Simulation summary

Sr2ZnAs (Amm2, No. 38) by r2SCAN+rVV10 → reflectance at 450 nm 35 %, reflectance at 550 nm 42 %, reflectance at 633 nm 36 %, reflectance at 650 nm 35 %
BaYbCdP2 (Cmc2_1, No. 36) by r2SCAN+rVV10 → reflectance at 450 nm 38 %, reflectance at 550 nm 34 %, reflectance at 633 nm 31 %, reflectance at 650 nm 30 %
Y2Pt3Al4Ge (P-4m2, No. 115) by r2SCAN → reflectance at 450 nm 48 %, reflectance at 550 nm 57 %, reflectance at 633 nm 61 %, reflectance at 650 nm 61 %
BaPd3In2 (P6/mmm, No. 191) by r2SCAN → reflectance at 450 nm 41 %, reflectance at 550 nm 57 %, reflectance at 633 nm 61 %, reflectance at 650 nm 61 %